Computed values

HfTiSi₈C₁₀ (space group Cm) by PBEsol0 (remark: doubtful: it includes the strain energy of another functional's geometry) → ΔE_mix vs. Imm2 TiSi₄C₅ and Imm2 HfSi₄C₅ 0.272 meV per atom